{"formula": "MgZn2S3", "sg": "Imm2", "case": "at 300 K", "xc": "r²SCAN", "cubic forces at classical thermal displacements percent of harmonic": 21, "four phonon percent of heat carrying phonons scattering": 9, "tunnelling percent of conductivity": 1}